First-principles data

Au3Sn2Si3P6 (I-43m) by r²SCAN => volume 19.7 Å³/atom
cubic diiridium phosphide (Ir2P) (Fm-3m, no. 225) by GGA-PBEsol => energy of formation -0.44 eV/atom
orthorhombic Ba2O5Sc2 (Pbam, no. 55) by first-order quasi-harmonic phonons in HSE06 (with r²SCAN's k-mesh correction) => volume at 300 K with vibrations by HSE06 15.79 Å³ per atom, share of the positive part of the expansion at 300 K that modes with a negative Grüneisen parameter cancel, by HSE06 0.00 %
monoclinic Al2BaF2Mg3O10Si2 (C2, no. 5) by HSE => net moment 0.00 μB/atom
Ta3Nb3V2Ir8Ge8 (Pm) by r²SCAN => energy of formation -0.52 eV/atom
tetragonal CdPSb (P41212, no. 92), temperature: 300 by r²SCAN => lattice thermal conductivity along c at 300 K by the Boltzmann equation in r2SCAN 3.73 W/(m K)
orthorhombic Bi3CdLi3Mg2 (Imm2, no. 44) by Meep, on r²SCAN+rVV10 with the gap of HSE06 => wire-grid extinction ratio at 365 nm 47.9 dB, wire-grid transmittance at 365 nm 57 %
TiTa3O6 (R-3), temperature: 300 by Boltzmann equation in PET-MAD, on a structure that the potential relaxed and DFT didn't => mean lattice thermal conductivity at 300 K by the Boltzmann equation in a learned potential 6.03 W/(m K), lattice thermal conductivity in its best direction at 300 K by the Boltzmann equation in a learned potential 7.08 W/(m K), lattice thermal conductivity in its worst direction at 300 K by the Boltzmann equation in a learned potential 5.51 W/(m K), ratio of the best direction's lattice thermal conductivity to the worst's at 300 K by the Boltzmann equation in a learned potential 1.28, mean lattice thermal conductivity with one isotope of each element at 300 K by the Boltzmann equation in a learned potential 6.03 W/(m K), mean width of the phonons, as a share of their frequency, at 300 K by the Boltzmann equation in a learned potential 1.71 %
La4PdGa6Al6 (Im-3m) by a learned potential, quasi-harmonic to first order, on a structure that the potential relaxed and DFT didn't => mean linear thermal expansion at 300 K by a learned potential 13.5 10⁻⁶/K, mean linear thermal expansion from 300 to 1000 K by a learned potential 14.0 10⁻⁶/K, mean Grüneisen parameter at 300 K by a learned potential 1.65, thermal pressure coefficient at 300 K by a learned potential 3.14 MPa/K, thermal expansion along a at 300 K by a learned potential 13.5 10⁻⁶/K, thermal expansion along b at 300 K by a learned potential 13.5 10⁻⁶/K
trigonal C2Na2Pd (P-3m1, no. 164) by vdW-DF-cx => net moment 0.00 μB/atom
rhombohedral CoCrO3 (R-3, no. 148), temperature: 300 by r²SCAN (remark: without scattering by spins) => lattice thermal conductivity in its best direction at 300 K by the Boltzmann equation in r2SCAN 64.16 W/(m K), mean lattice thermal conductivity with one isotope of each element at 300 K by the Boltzmann equation in r2SCAN 58.55 W/(m K), lattice thermal conductivity along a at 300 K by the Boltzmann equation in r2SCAN 54.96 W/(m K), lattice thermal conductivity along b at 300 K by the Boltzmann equation in r2SCAN 54.96 W/(m K), lattice thermal conductivity along c at 300 K by the Boltzmann equation in r2SCAN 64.16 W/(m K)
tetragonal As2Be3SiTe2 (P-4m2, no. 115) by HSE => computed band gap 1.32 eV